{"formula": "AuGaS2", "sg": "I-42m", "xc": "GGA-PBEsol", "hole effective mass mh* harmonically averaged over directions [m0]": 0.622, "GH [GPa]": 10.92, "isotropic Young's modulus in the Voigt–Reuss–Hill (VRH) scheme [GPa]": 29.57, "C11 [GPa]": 60.09, "C12 [GPa]": 49.91, "C13 [GPa]": 12.87}